r²SCAN+rVV10 predicts that polar orthorhombic (Pca21) HfO2 with La on 6.25% of the cation sites and compensating vacancies on 1.56% of the O sites ((111) film at +3% biaxial strain, one quasi-random Hf30La2O63 cell) has a mean La charge state from Bader partitioning, positive for electron loss of 2.15 e, a mean Hf charge state from Bader partitioning, positive for electron loss of 2.73 e and a mean O charge state from Bader partitioning, positive for electron loss of -1.37 e.